First-principles data

Ge3Si (Imm2), (010) surface, 19.6 Å film, hydrogen-capped
functional: DFT-r2SCAN
ionization energy: 4.30 eV

CdZnSe2(11-20) (P3m1), thickness t = 4.1 Å
functional: HSE06@PBE
ionization energy: 6.57 eV

VSnS4 (C2/m), 2D form, 2 monolayers
functional: r2SCAN+rVV10
ionization energy: 6.40 eV

Li2GaAlO4(010) (C2/m), thickness t = 4.3 Å
functional: HSE06@PBE
ionization energy: 6.64 eV

AlBN2(11-20) (P3m1), thickness t = 8.6 Å
functional: DFT-r2SCAN
ionization energy: 5.31 eV

PbTe, (010) film, about 8 Å thick
functional: DFT-PBEsol
ionization energy: 4.71 eV

KHgSb(11-20) (P63/mmc), thickness t = 7.2 Å
functional: DFT-PBE
ionization energy: 3.87 eV

Cd3HgSeTe3(11-20) (R3m), thickness t = 9.1 Å
functional: DFT-PBE
ionization energy: 5.19 eV

α-cristobalite-like carbon dioxide(100), thickness t = 8.1 Å
functional: DFT (LDA)
ionization energy: 8.64 eV

diamond-cubic germanium(001), H-capped slab of thickness 7.2 Å
functional: DFT-PBE
ionization energy: 4.99 eV

CdAs(010) (Pbca), thickness t = 7.8 Å
functional: HSE06@PBE
ionization energy: 4.91 eV

Al3AsSb2(010) (Imm2), thickness t = 12.7 Å
functional: DFT (LDA)
ionization energy: 5.09 eV